Simulation summary

a 3-atom Zn cluster on monolayer 1T-SnS2, lowest flat-lying form by r2SCAN+rVV10 (remark: the flat form isn't level) → minimum intra-cluster Zn-Zn bond length 2.37 Å, closest contact with a surface S atom 2.38 Å, net Bader charge of the cluster 1.20 e, m_s of the cluster (Hirshfeld, net) 0.0 μB, energy to detach the cluster from the support with its shape held frozen (positive if bound) 2.61 eV